With r2SCAN-D4 on a saddle from the learned potential OrbMol-v2, we obtain for the exchange reaction PtH(CH$_{3}$)(CO)$_{2}$(g) + AlH$_{3}$(g) → PtH$_{2}$(CO)$_{2}$(g) + AlH$_{2}$(CH$_{3}$)(g) (remark: not checked against measurements; DFT didn't confirm this saddle) a transition-state electronic energy relative to the separated reactants (singlet path) of -60.8 kJ/mol.
With PW6B95-D3(BJ) on a saddle from the learned potential OrbMol-v2, we obtain for the gas-phase silylation reaction ReF$_{6}$ + Si$_{2}$H$_{6}$ → Re(SiH$_{3}$)F$_{5}$ + SiH$_{3}$F (remark: not checked against measurements; DFT didn't confirm this saddle; strong spin-orbit coupling is left out) a transition-state electronic energy relative to the separated reactants (doublet path) of 98.2 kJ/mol.